Calculated properties

| compound | system | functional | remark | computed mean energy of the majority-spin N p level in the gap (above the valence band edge) [eV] | computed bottom of the majority-spin N p level in the gap (above the valence band edge) [eV] | computed top of the majority-spin N p level in the gap (above the valence band edge) [eV] | electron filling of the majority-spin nitrogen p level in the bandgap [%] | share on N of the majority-spin N p level in the gap [%] |
|---|---|---|---|---|---|---|---|---|
| 3C-SiC (space group F-43m) doped with 3.0×10²¹ cm⁻³ N occupying 6.25% of the Si sites | periodic array of neutral dopants, at the undoped r2SCAN lattice, site symmetry 3m, no spin-orbit coupling | TASK on r2SCAN geometries | not checked against measurements; the valence band edge is ill-defined | 1.14 | 0.86 | 1.41 | 100 | 34 |